First-principles data

Compound & System & Functional & Remark & IP [eV] \\
\hline
CaTlSCl & two-dimensional crystal, two layers, parallel, Tl over Ca & r2SCAN+rVV10 & doubtful & 7.18 \\
MgSnSi2O6 & two-dimensional crystal & HSE06+D3 & doubtful & 5.22 \\